Calculated properties

Crystal; Space group; Case; Method; Remark; Result
4H-SiC; P63mc; interstitial C, 4H polytype, charge +1, spin 1/2, about C1 symmetry, nucleus: Si with 4 C at 1.83 to 1.88 Å, 2.58 Å from the atom with the most spin, mean of 2 alike; HSE06; -; "net spin on the atom (in its Voronoi cell) 0.033 electrons; net s spin on the atom (in its PAW sphere) 0.007 electrons; net p spin on the atom (in its PAW sphere) 0.016 electrons; net d spin on the atom (in its PAW sphere) 0.007 electrons"
Si (elemental silicon); -; N_i-C_Si associate, charge 0, spin 1/2, about C1 symmetry, nucleus: Si with 4 Si at 2.36 to 2.44 Å, 5.74 Å from the atom with the most spin; DD-PBE0 on HSE06 geometries; -; net spin on the atom (in its Voronoi cell) 0.044 electrons
monoclinic hafnium(IV) oxide; #14; V_O-Si_Hf associate, charge -1, spin 1/2, on the O site with 3 Hf at a mean 2.08 Å, about C1 symmetry, nucleus: Si with 2 O at 1.70 to 1.74 Å and 1 Hf at 2.75 Å, part of the defect and with the most spin; DD-PBE0 on HSE06 geometries; -; net spin on the atom (in its Voronoi cell) 0.512 electrons
β-trisilicon tetranitride; #176; O_N-B_Si associate, charge -1, spin 1/2, on the N site with 3 Si at a mean 1.74 Å, about C1 symmetry, nucleus: Si with 4 N at 1.72 to 1.76 Å, 3.1 Å from the atom with the most spin; PBEsol on HSE06 geometries; this charge is never the stable one; net spin on the atom (in its Voronoi cell) 0.028 electrons
zinc-blende SiGe; -; V_Si-C_Si associate, an ordered alloy, charge -1, spin 1/2, about Cs symmetry, nucleus: Ge with 3 Si at 2.41 to 2.44 Å, with the most spin, mean of 2 alike; r2SCAN on HSE06 geometries; "the ground state is unsure; may be spin-contaminated"; net spin on the atom (in its Voronoi cell) 0.256 electrons
α-quartz silicon(IV) oxide; #154; F_i-Mg_Si associate, charge -2, spin 1/2, about C1 symmetry, nucleus: Si with 4 O at 1.64 to 1.69 Å and 1 F at 1.77 Å, 1.67 Å from the atom with the most spin; r2SCAN on HSE06 geometries; -; net spin on the atom (in its Voronoi cell) -0.016 electrons
sinoite (disilicon dinitride oxide); -; V_Si-V_O associate, charge -3, spin 1/2, about C1 symmetry, nucleus: Si with 3 N at 1.74 to 1.76 Å, with the most spin; PBEsol on HSE06 geometries; -; net spin on the atom (in its Voronoi cell) 0.651 electrons
monoclinic InGaZnO4 (indium gallium zinc oxide); #10; Fe_Ga defect, Ga and Zn ordered in rows, charge +1, spin 2, about Cs symmetry, nucleus: Zn with 4 O at 1.97 to 2.00 Å, 3.33 Å from the atom with the most spin, mean of 2 alike; r2SCAN on HSE06 geometries; -; net spin on the atom (in its Voronoi cell) 0.010 electrons